Computed values

## bare TiN(100) surface, surface Ti atom (bonded to 5 N, and to C of the adsorbate; 0.1 Å below the adsorbate-free surface's top heavy atom; one of 4 alike) beside intact adsorbed CoCp(CO)2, adsorbed at a surface density of 0.86 × 10¹⁴ per cm²
PBEsol ΔSCF on r2SCAN+rVV10 geometries results
remark: its lab check passed, but had no case like this; partly dissociated, with a bond stretched by over 18%
core-level Ti 2p3/2 binding-energy shift (relative to the substrate's own line): 0.13 eV

## α-quartz SiO2 [P3221], vacancy of O next to interstitial H, net spin 0 μB at charge +3 and 1 μB at charge +2
DD-r2SCAN results
remark: one charge is never the lowest (negative U); the pair isn't bound at some charges; an unsure charge correction; such values missed their lab check
relaxation energy (charge +3, from the geometry of charge +2): 2.20 eV
Huang Rhys factor (charge +3, from the geometry of charge +2): 61
effective phonon energy (charge +3, along the +3/+2 configuration coordinate): 32 meV
relaxation energy (charge +2, from the geometry of charge +3): 2.65 eV
Huang Rhys factor (charge +2, from the geometry of charge +3): 58
effective phonon energy (charge +2, along the +3/+2 configuration coordinate): 42 meV

## Pca2₁ ZrO₂ with La on 3.12% and V on 3.12% of the cation sites, σ = 0, Zr₃₀LaVO₆₄ SQS (one configuration), homogeneous P reversal through Pbcm, O anions traversing the metal planes
r2SCAN+rVV10 results
volume per cation site (at the transition state): 33.30 Å³
computed band gap (at the transition state): 2.08 eV

## a bilayer of ZrSSe (S-Zr-Se from the bottom) on SnSe2 in AbC AcB stacking, sites lettered from the bottom, anions in capitals, strained to a common lattice
rev-vdW-DF2 results
remark: not checked against measurements
electrostatic potential step (vacuum above minus below): -89.7 mV
interlayer shear mode of rigid layers: 12.4 cm-1
interlayer breathing mode of rigid layers: 30.0 cm-1

## Rh (rhodium) [Fm3̄m], (13 11 1̄) face, non-reconstructed, misoriented from the (110) plane
LDA on rescaled PBEsol geometries results
remark: not checked against measurements
surface energy: 3.15 J/m²

## SiC (silicon carbide) [F4̄3m], tensile loading in the [221] direction, uniaxial stress state
r²SCAN results
remark: not checked against measurements
engineering tensile strain at the peak stress: 17.5 %

## WSi₂ (tungsten disilicide) [I4/mmm], Si-rich by 0.2 at.%
r2SCAN + dilute-defect thermodynamics results
remark: this method missed its lab check on diffusion in compounds; a lower path may exist; uses lower magnetic states in which it wasn't relaxed; may not be converged with the cell's size
effective activation energy at 300 °C of diffusion by the divacancy, formation plus migration (in the basal plane): 6.88 eV

## hydroxylated monoclinic HfO2(001), with 7.6 bridging OH per nm², C atom (bonded to 2 C and N) of intact adsorbed aniline, coverage 0.95 per nm²
r2SCAN on r2SCAN+rVV10 geometries results
Bader charge of C (ground state): 0.32 e
Bader charge of C (with the core hole, counting its charge): -0.88 e
adsorbate's gain of Bader electrons with the core hole (which overstates the charge transfer): 0.11

## thermal atomic layer deposition of TiSi₂ from Ti[N(CH₃)₂]4 and then SiH₂I₂ on the silicon-terminated C54-TiSi₂(111) surface, doses: 10 Pa for 2 s then 100 Pa for 10 s, with 5 s purges
a mean-field microkinetic model on rev-vdW-DF2 (worse than guessing on published processes) results
remark: this model missed its lab check; growth from the precursor alone may be false; the model has no sink for the precursor's carbon, so any that stays limits growth; some by-products' volatility is assumed; saturation is unsure, as dense layers rebuild the surface; no growth of TiSi2, with solid SiC favoured; that may be false, as this functional puts deposition too far uphill; the precursor alone deposits more if its residues can form a compound
net Si growth per cycle (400 °C): 0.0095 atoms/nm²
net Ti growth per cycle (400 °C): 0.00 atoms/nm²

## H diffusion along the Σ5 (210)[001] symmetric tilt grain boundary in bcc W
GGA-PBEsol results
remark: the same calculation in r2SCAN missed its lab check
energy of the substitutional H above the most stable state of H there: 0.42 eV
energy of the interstitial H above the most stable state of H there: 0.00 eV

## abstraction reaction IrCl(CO)₃ + SiH₃ → Ir(CO)₃ + SiH₃Cl in the gas phase
PBE0-D3(BJ)//ωB97X-D3(BJ) results
remark: the same calculation in ωB97M-V missed its lab check on transition metals' reaction enthalpies; strong spin-orbit coupling is left out
reaction enthalpy at 298 K: -67.3 kJ/mol

## SiH₂I₂/Si-terminated NbSi₂(101̄2) with an I precoverage of 5.2 nm⁻², slab cell with a surface area of 1.53 nm²
rev-vdW-DF2 results
remark: the surface itself rearranges
net Bader charge on the adsorbate: 0.02 e
work function change on adsorption: -0.03 eV
highest harmonic wavenumber of the adsorbate: 2204 cm-1

## zircon-type hafnium silicate, (Ti(Hf)–Vac(Si)) defect complex, charge -1, spin 1/2, about C2v symmetry, nucleus: O with 1 O at 1.31 Å and 2 Hf at 2.14 to 2.81 Å, with the most spin, mean of 2 alike
r2SCAN on HSE06 geometries results
remark: the sign means little, as η is near 1
quadrupole coupling eQVzz/h of ¹⁷O: -14.1 MHz

## bare m-ZrO₂(1̄11) surface, etch step *OH + *OH → *O + H2O(g) (H2O forming from OH and a neighbouring OH; once the site has reacted with 2 HCl), 1.33 nm² slab cell
transition-state theory on RPBE//r2SCAN+rVV10 results
remark: not checked against measurements; the initial surface may have a lower form; the products lie above the transition state
log10 of the rate constant of crossing the barrier in s⁻¹ (25 °C): -10.8
log10 of the rate constant of crossing the barrier in s⁻¹ (250 °C): -0.5
log10 of the rate constant of crossing the barrier in s⁻¹ (600 °C): 5.0

## pristine (010) face of beta-Ga₂O₃, band of the Ga-O stretch of O bonded to Ga and Mo (one mode per cell) at the reacting site after the step MoO2Cl2 → MoO2Cl* + Cl*, 1.4 nm² per periodic cell
rev-vdW-DF2 results
remark: other bonds also changed, which the equation doesn't show; the product may have lower forms
mean length of the stretching bonds: 1.901 Å

## bare (0001)-oriented cobalt surface, adsorbed product of the step MoO2Cl2 → MoO2Cl* + Cl*, adsorbed at a surface density of 1.19 × 10¹⁴ per cm²
r2SCAN on r2SCAN+rVV10 geometries results
remark: the product may have lower forms
work function with the adsorbate: 5.29 eV

## amorphous phase of In-Ga-Zn-O with 3:1:1 cation stoichiometry, O atom (of a hydroxyl; neighbours In at 2.27 Å (which has 5 O), In at 2.28 Å (5 O), In at 2.29 Å (6 O); H at 0.967 Å; 0.97 Å from the defect) at interstitial H (charge +1; as a hydroxyl; nearest metals In at 2.5 Å, Ga at 2.6 Å, In at 2.7 Å, In at 2.7 Å and In at 2.7 Å)
r²SCAN results
remark: not checked against measurements; a learned potential made the glass; without the cell's charged background, about 0.2 eV higher per unit of positive charge; with the core hole its sign may differ
initial-state O 1s binding-energy shift (relative to its element's mean in the defect-free film): 1.11 eV
initial-state O 1s binding-energy shift (relative to the same atom without the defect): 1.85 eV

## Mo (molybdenum) [Im3̄m], ordered alloy with ruthenium at a site fraction x = 1/16 on the molybdenum sublattice, neutral Mo₁₅Ru supercell, space group Pm-3m, uniaxial tension along [100], transverse stresses relaxed
RPBE results
true tensile stress (at 1% tensile strain): 3.35 GPa
true tensile stress (at 2.5% tensile strain): 8.02 GPa
true tensile stress (at 5% tensile strain): 14.7 GPa
true tensile stress (at 7.5% tensile strain): 19.7 GPa
true tensile stress (at 10% tensile strain): 22.9 GPa
true tensile stress (at 11.2% tensile strain): 23.6 GPa

## ZnS (zinc sulfide) [F4̄3m], tensile loading in the [100] direction, uniaxial stress state
HSE06 on r2SCAN geometries results
remark: past the first instability in r2SCAN; on a coarse k-mesh that may miss the band edges
band gap (at r2SCAN's highest stress): 0.00 eV

## bare (111)-oriented iridium surface, ordered monolayer of the carboxylic acid C12H25NO2 (R-COOH → RCOO* + ½ H2, R = 11-aminoundecyl), grafting density 5.24 molecules/nm², 1 per simulation cell
r2SCAN+rVV10 on rev-vdW-DF2 geometries results
remark: not checked against measurements; a thicker slab probably binds a little more strongly
reaction energy per molecule (from the uncoated surface and the gas, negative if favourable): -1.81 eV

## amorphous In-Ga oxide (In:Ga = 1:2), O atom (bonded to 1 In and 2 Ga; 2.91 Å from the defect) at an O vacancy with one H 3.4 Å away (charge +1; as H on metal; the missing O was bonded to 1 In and 3 Ga; the metals nearest to the vacant site are Ga at 1.8 Å, Ga at 2.0 Å, Ga at 2.2 Å, In at 2.7 Å and Ga at 3.3 Å)
LAK on r2SCAN geometries results
remark: such values missed their lab check; a learned potential made the glass
quadrupole coupling C_Q of ¹⁷O: 5.85 MHz

## amorphous indium gallium oxide with an atomic In:Ga ratio of 1:1, O atom (bonded to 2 In and 1 Ga; 2.60 Å from the defect) at interstitial H (charge -1; as a hydroxyl; nearest metals Ga at 2.3 Å, Ga at 2.6 Å, In at 2.6 Å, Ga at 2.7 Å and In at 2.7 Å)
HSE06 on r2SCAN geometries results
remark: such values missed their lab check; a learned potential made the glass; metals trap two of the electrons, and in HSE06 such forms are almost never as stable as charge +1; includes a lasting rearrangement of the glass
quadrupole coupling C_Q of ¹⁷O: 3.78 MHz

## hexagonal La2O3 [P-3m1], Si on La's site next to interstitial H, charge 0, atom: O with 1 Si at 1.65 Å and 3 La at 2.67 to 2.75 Å, 1.6 Å from the defect
r2SCAN ΔSCF results
remark: such values missed their lab check
core-level O 1s binding-energy shift (relative to the same site in the perfect crystal): 1.19 eV
core-level O 1s binding-energy shift (relative to the mean over O's sites in the perfect crystal): 1.32 eV
initial-state part of the O 1s shift (relative to the same site in the perfect crystal): 0.58 eV
final-state (screening) part of the O 1s shift (relative to the same site in the perfect crystal): 0.61 eV

## CoSi2 [Fm-3m], Zn on Si's site, rich limits set by the pure elements or spontaneous vacancies, ignoring other compounds
r²SCAN results
remark: not checked against measurements
solution energy (Co-rich, Zn from bulk Zn): 0.74 eV
solution energy (Si-rich, Zn from bulk Zn): 1.35 eV

## amorphous gallium zinc oxide with an atomic Ga:Zn ratio of 1:5, O atom (bonded to 4 Zn; 2.98 Å from the defect) at an O vacancy holding one H (charge +1; as H on metal; the missing O was bonded to 4 Zn; nearest metals Zn at 1.8 Å, Zn at 1.9 Å, Zn at 2.6 Å, Zn at 2.7 Å and Zn at 3.1 Å)
LAK on r2SCAN geometries results
remark: such values missed their lab check; a learned potential made the glass
quadrupole coupling C_Q of ¹⁷O: -1.61 MHz

## amorphous InGaZnO₄ with a surface OH density of 6.9 nm⁻², band of the bend of OH bonded to Al and In (the higher in wavenumber of 2 such; one mode per cell) at the reacting site before the step O-AlCl2* + H2O → O-AlCl(OH)* + HCl (earlier: AlCl3 monomer binds at O-H and loses Cl as HCl), 1.2 nm² per periodic cell
r2SCAN+rVV10 results
remark: not checked against measurements; one small patch, and a learned potential made the glass
infrared intensity (per cell, field normal to the surface): 6.2 km/mol

## Al(iPr-amd)(CH₃)₂/NiAl(100) (Al-terminated), iPr-amd: N,N'-diisopropylacetamidinate
rev-vdW-DF2 results
remark: some starts fell apart, so it may be short-lived
shortest bond from adsorbate Al to surface Al: 2.64 Å
shortest bond from adsorbate C to surface Al: 2.12 Å
shortest bond from adsorbate N to surface Al: 2.01 Å
longest Al-C bond length within the adsorbate: 2.18 Å
longest C-C bond length within the adsorbate: 1.54 Å
longest C-N bond length within the adsorbate: 1.54 Å

## initially bare α-Al2O3(1-102), after replacing 6.6 O per nm² by 2 F each, 1.22 nm² cell
RPBE//r2SCAN+rVV10 results
remark: a rebuilt layer, which a real surface needn't reach
shift of the vacuum level from the unmodified surface (against the potential deep in the slab): 2.37 eV

## Al(111) with adsorbed H₂O₂ and no other surface species or termination layer, coverage 0.91 per nm², reacted: split into OH2 (on Al) and O (on Al), 1 O-O and 1 O-H bonds opened and 1 O-H bond formed
vdW-DF2 results
shortest bond from adsorbate O to surface Al: 1.86 Å

## bare NiO(100) surface, etch step PF3(g) → F (on 1 Ni) + PF2 (on 1 O), which forms POF2, where the POF2 is held as an anion (PF3 breaking its P-F bond), 1.38 nm² slab cell
rev-vdW-DF2//r2SCAN+rVV10 results
remark: not checked against measurements; no Hubbard U
reaction energy (from the separated reactants to the product): -0.02 eV

## bare Ag(111), ordered monolayer of the phosphonic acid C6H7O3P (R-PO(OH)2 → RPO3* + H2, R = phenyl), 3.97 molecules per nm², 2 per cell
optB88-vdW on rev-vdW-DF2 geometries results
remark: this kind of calculation missed its lab check; such changes were mostly too negative; noisy by about 0.05 eV
change in work function on coating: 0.30 eV

## gas-phase dissociative electron attachment e⁻ + Pt(C2Me2)(CO)2 → Pt(C2Me2)(CO)⁻ + CO, C2Me2: 2-butyne
ωB97M-V//ωB97X-D3(BJ) results
remark: not checked against measurements
thermochemical threshold energy at 0 K: 0.63 eV